DFT results

When the reaction O-H* + Ru(tmm)(CO)3 → O-Ru(CO)3(tmm·H)* (Ru(tmm)(CO)3 = tricarbonyl(trimethylenemethane)ruthenium) at a full inhibitor layer of butyltrihydroxysilane (bound by Si(nBu)(OH)3 + H* → SiC4H11O2* + H2O; 2.8 per nm²) on amorphous SiO2 with 4.1 OH per nm² (1.45 nm² cell, gas at 10 Pa) is calculated with transition-state theory on ωB97M-V//r2SCAN+rVV10 (remark: not checked against measurements; from a constrained structure, not a true saddle; one patch of a glass that a learned potential made; the slab has a lower form; the true top may be higher; with estimated vibrations), the Arrhenius activation energy of the reaction from the adsorbed state at 250 °C is 0.54 eV, the common logarithm of the forward reaction rate coefficient (per second, from the adsorbed state) at 250 °C is 6.7, the log10 of the reverse rate constant in s⁻¹ at 250 °C is 10.4 and the log10 of forward reaction events per site per second at 250 °C, disregarding the reverse reaction is -0.4.